DFT results

Q: What does PBEsol on HSE06 geometries give for a N substitutional on O adjacent to a N substitutional on O ($\mathrm{N_{O}}$–$\mathrm{N_{O}}$) in α-quartz SiO$_{2}$ (charge -1, spin 1/2, about C1 symmetry, nucleus: N with 2 Si at 1.67 Å, part of the defect and with the most spin) (remark: HSE06, which gave the structure, may spread the hole too far)?
A: The ¹⁴N isotropic hyperfine coupling constant is 12.2 MHz, the ¹⁴N dipolar HFCC A$_{dip}$ (A∥ = A$_{iso}$ + 2A_dip) is 24.3 MHz, the ¹⁴N quadrupole coupling constant e²qQ/h is 3.13 MHz and the Voronoi spin population of the atom is 0.521 electrons.

Q: What does r²SCAN on HSE06 geometries give for interstitial H in wurtzite AlN [P63mc] (charge 0, spin 1/2, about C3v symmetry, nucleus: N with 4 Al at 1.88 to 1.92 Å and 1 H at 2.11 Å, 2.11 Å from the atom with the most spin, mean of 3 alike) (remark: this charge is never the stable one; in a test radical the isotropic part was over 25% off the all-electron value)?
A: The ¹⁴N isotropic hyperfine coupling constant is 14.6 MHz and the ¹⁴N dipolar HFCC A$_{dip}$ (A∥ = A$_{iso}$ + 2A_dip) is 3.72 MHz.

Q: What does PBEsol on HSE06 geometries give for a missing O atom adjacent to a N substitutional on O ($\mathrm{v_{O}}$–$\mathrm{N_{O}}$) in ZnGaInO$_{4}$ [P2/m] (Ga and Zn ordered in rows, charge 0, spin 1/2, on the O site with 2 Ga and 2 Zn at a mean 1.99 Å and the O site with 2 Ga and 2 Zn at a mean 2.03 Å, about C1 symmetry, nucleus: N with 2 Ga at 1.86 to 1.92 Å and 2 Zn at 1.98 to 2.00 Å, part of the defect, 3.77 Å from the atom with the most spin) (remark: this charge is never the stable one)?
A: The ¹⁴N isotropic hyperfine coupling constant is 18.4 MHz, the ¹⁴N dipolar HFCC A$_{dip}$ (A∥ = A$_{iso}$ + 2A_dip) is 2.66 MHz, the ¹⁴N quadrupole coupling constant e²qQ/h is 0.97 MHz and the Voronoi spin population of the atom is 0.057 electrons.

Q: What does DD-PBE0 on HSE06 geometries give for O on N's site next to P on Si's site in β-Si3N4 [P63/m] (charge +1, spin 1/2, on the N site with 3 Si at a mean 1.73 Å, about Cs symmetry, nucleus: N with 3 Si at 1.74 to 1.75 Å, 2.61 Å from the atom with the most spin) (remark: this charge is never the stable one)?
A: The ¹⁴N isotropic hyperfine coupling constant is 4.97 MHz, the ¹⁴N dipolar HFCC A$_{dip}$ (A∥ = A$_{iso}$ + 2A_dip) is 3.08 MHz, the ¹⁴N quadrupole coupling constant e²qQ/h is -1.95 MHz and the Voronoi spin population of the atom is 0.059 electrons.

Task: estimate the DFT-HSE06 result for Cu on Ga's site in wurtzite GaN [P63mc] (charge -1, spin 1/2, about Cs symmetry, nucleus: N with 3 Ga at 1.90 to 1.92 Å and 1 Cu at 2.04 Å, 2.04 Å from the atom with the most spin, mean of 2 alike).
Answer: ¹⁴N isotropic hyperfine coupling constant 4.05 MHz, ¹⁴N dipolar HFCC A$_{dip}$ (A∥ = A$_{iso}$ + 2A_dip) 2.03 MHz, ¹⁴N quadrupole coupling constant e²qQ/h -1.10 MHz, nuclear quadrupole coupling asymmetry η 0.38, Voronoi spin population of the atom 0.033 electrons and N$_{s}$↑ − N$_{s}$↓ in the atom's PAW sphere 0.002 electrons

Q: What does r²SCAN on HSE06 geometries give for a C substitutional on B ($\mathrm{C_{B}}$) in c-BN (charge 0, spin 1/2, about C3v symmetry, nucleus: N with 1 C at 1.46 Å and 3 B at 1.56 to 1.60 Å, 1.46 Å from the atom with the most spin, mean of 3 alike) (remark: this charge is never the stable one; in a test radical the isotropic part was over 25% off the all-electron value)?
A: The ¹⁴N isotropic hyperfine coupling constant is -3.42 MHz and the ¹⁴N dipolar HFCC A$_{dip}$ (A∥ = A$_{iso}$ + 2A_dip) is 0.91 MHz.

Task: estimate the r²SCAN on HSE06 geometries result for a missing O atom ($\mathrm{v_{O}}$) in sinoite (Si$_{2}$N$_{2}$O) (charge +1, spin 1/2, about Cs symmetry, nucleus: N with 3 Si at 1.69 to 1.75 Å, 1.69 Å from the atom with the most spin, mean of 2 alike, the lower in isotropic coupling's size of 2 such) (remark: this charge is never the stable one; in a test radical the isotropic part was over 25% off the all-electron value).
Answer: ¹⁴N isotropic hyperfine coupling constant 14.4 MHz and ¹⁴N dipolar HFCC A$_{dip}$ (A∥ = A$_{iso}$ + 2A_dip) 2.97 MHz